First-principles data

zinc-blende GaP (F-43m), K on Ga's site by r2SCAN with HSE06 band edges (remark: a further charge may be stable) => highest stable charge 0.00 e, lowest stable charge -2 e
a 4-atom Co cluster on bare monoclinic ZrO2(-111), unreacted with the surface by PBEsol (remark: the same calculation in r2SCAN+rVV10 missed its lab check) => energy of the heaped or upright form less the flat-lying form -0.26 eV
hydroxylated wurtzite ZnO(0001) (5.6 bridging OH/nm²), C atom (in C8H21N2Sn; bonded to 3 C and Sn) of the adsorbed product of the step O-H* + Sn(tBu)(NMe2)3 → O-Sn(tBu)(NMe2)2* + HNMe2, 0.92 nm⁻² coverage by r2SCAN ΔSCF on r2SCAN+rVV10 geometries (remark: not checked against measurements; the slab has an unscreened polarization field; the product may have lower forms) => core-level C 1s binding-energy shift (relative to C bonded to 3 C and Sn in gaseous Sn(tBu)(NMe2)3) -2.13 eV, initial-state part of the C 1s shift (relative to C bonded to 3 C and Sn in gaseous Sn(tBu)(NMe2)3) -1.14 eV, final-state (screening) part of the C 1s shift (relative to C bonded to 3 C and Sn in gaseous Sn(tBu)(NMe2)3) -0.99 eV
α-germanium, pair made of a Bi substitutional and a P substitutional, total magnetic moment 1 μB for q = +1 and 0 μB for q = 0 by HISS (remark: one charge is never the lowest (negative U); it has rearranged away from the named sites; such values missed their lab check) => vertical emission energy if radiative (electron capture at charge +1) 0.23 eV, vertical photoionization energy (hole release from charge +1) 0.83 eV